Calculated properties

Q: What does a mean-field microkinetic model on rev-vdW-DF2 (worse than guessing on published processes) give for AB-type thermal ALD of HfSi (A = HfI4, B = SiH2Cl2) on Si-terminated HfSi(210) (lattice constants b < c < a) (doses: 10 Pa for 2 s then 100 Pa for 10 s, with 5 s purges) (remark: this model missed its lab check; some by-products' volatility is assumed; no growth of HfSi; that may be false, as this functional puts deposition too far uphill)?
A: The net per-cycle Hf growth at 400 °C is 0.00 atoms/nm² and the net per-cycle Si growth at 400 °C is 0.00 atoms/nm².